DFT (r2SCAN) gives the (100) face of CoSi4 (I4/mmm, tetragonal) (non-spin-polarized) a surface energy of 1.3 J/m2.

DFT (r2SCAN) predicts that ZrCo7Ga16 (I4/mmm, tetragonal) has a density of 7.08 g/cm³, an energy above competing phases of 106 meV/atom, a cohesive energy of 3.67 eV/atom and a states at Fermi level of 0.40 per eV per atom.

DFT (r2SCAN) gives cubic perovskite SrSiO3 a formation energy of -3.0 eV/atom. When SrSiO3 (C2/c) is measured, the formation enthalpy is -371.2 kcal/mol (single crystal, 298 K).

r²SCAN+rVV10 gives Sr3Hg9TeS11 (C2) a shear modulus of 16 GPa and a Young's modulus of 42 GPa.